DFT results

MACE-MPA-0 (machine-learned potential) run on Ga₄P₃Sb (I4̄2m) finished: formation energy = -0.34 eV/atom
optPBE-vdW run on HfTiIr2Ni4Ge4 (I4mm) finished: volume = 14.4 Å³/atom